LDA gives a 2D sheet of calcium chloride [R3̄m] (2 layers) an E_vac − E_CBM of 2.7 eV.

PBE+D3(BJ) gives a sheet of CNH6F [R3m] (2 layers) (remark: doubtful) an E_vac − E_CBM of 4.9 eV.

GGA-PBEsol predicts that a (110)-oriented film of silver chloride (about 10 Å thick) has an E_vac − E_CBM of 4.7 eV.

PBE+D3(BJ) gives a 2D sheet of Bi₂Sb₂SeTe₅ [Pm] (2 layers) (remark: doubtful) an E_vac − E_CBM of 4.6 eV.

PBE0@PBE predicts that the (100) surface of BAl2P2As [Imm2] (3.7 Å film) has an E_vac − E_CBM of 3.2 eV.

PBE+D3(BJ) gives a 2D sheet of WSeTe [R3m] (1 layer) (remark: doubtful) an E_vac − E_CBM of 3.1 eV.

AM05 predicts that a (010)-oriented film of cadmium stannate (about 10 Å thick) has an E_vac − E_CBM of 5.2 eV.

GGA-PBE gives a (100)-oriented film of gallium oxide (about 12 Å thick) an E_vac − E_CBM of 4.7 eV.

HSE06@PBE gives a Si substitutional on B in a sheet of boron nitride (1 in 16) an E_vac − E_CBM of 2.5 eV.

r²SCAN gives a 2D sheet of gallium selenide (under +2% of biaxial strain in its plane) an E_vac − E_CBM of 3.9 eV.

r²SCAN gives the (11-20) surface of NaLaOSe [R3m] (12.0 Å film) an E_vac − E_CBM of 2.0 eV.

HSEsol predicts that a (110)-oriented surface of zinc-blende mercury telluride (9.2 Å film) has an E_vac − E_CBM of 4.1 eV. Experimentally, HgTe (F-43m) has an electron affinity of 5.5 eV.

GGA-PBE predicts that a (112̄0)-oriented surface of Mg₂Hg₂S₃Se [R3m] (8.4 Å film) has an E_vac − E_CBM of 4.4 eV.

LDA predicts that a (112̄0)-oriented surface of ordered Ga₀.₆Al₀.₄Sb [R3m] (6.6 Å film) has an E_vac − E_CBM of 4.8 eV.

GGA-PBEsol predicts that the (001) surface of HfSiO4 [P21/c] (10.0 Å film) has an E_vac − E_CBM of 2.6 eV.

GGA-PBEsol gives a (100)-oriented surface of NaLiGa₂Te₄ [I4̄] (6.8 Å film) an E_vac − E_CBM of 3.8 eV.

r²SCAN predicts that a (100)-oriented surface of ordered Si₀.₅Sn₀.₅ [Imm2] (6.3 Å film, hydrogen-capped) has an E_vac − E_CBM of 3.2 eV.

revPBE gives the (010) surface of Sn3GeSi2 [Imm2] (6.5 Å film, hydrogen-capped) an E_vac − E_CBM of 3.7 eV.

r²SCAN gives a (100)-oriented surface of rutile tin dioxide [P4₂/mnm] (9.7 Å film) an E_vac − E_CBM of 6.2 eV. As measured, SnO2 (P42/mnm) has an electron affinity of 4.8 eV.

vdW-DF2 predicts that a (001)-oriented surface of scheelite-type lutetium orthovanadate (5.5 Å film) has an E_vac − E_CBM of 4.7 eV.

HSE predicts that a 2D sheet of HfZrSe₂S₂ has an E_vac − E_CBM of 5.1 eV.

rev-vdW-DF2 gives a sheet of GeBi2Te4 [R-3m] (2 layers) an E_vac − E_CBM of 4.4 eV.

GGA-PBEsol predicts that a (112̄0)-oriented surface of Ca₂NI [R3̄m] (5.6 Å film) has an E_vac − E_CBM of 2.6 eV.

PBE+D3(BJ) predicts that a (100)-oriented surface of diindium pentatelluride [I4/m] (12.0 Å film) has an E_vac − E_CBM of 4.2 eV.